* hydrogenated a-SiCN containing 39 atom % H (Si36N22C28H54 supercell), reaction Si-N + CH3OH → Si-OCH3 + H-N of one molecule with one Si-N bond, one site chosen for a low TS, d(Si–N) = 1.77 Å, neighbors: 2 N + 2 C (attacked Si), 1 H + 2 Si (leaving N), angles to the bond at N = 116°, 118°: rev-vdW-DF2 on r²SCAN+rVV10 geometries (remark: the same calculation in r2SCAN+rVV10 missed its lab check on reaction energies; the glass is a bond-switching model; the attacked bond doesn't fully break) reaction energy ΔE referenced to the isolated molecule and the bare glass, negative if favorable -0.67 eV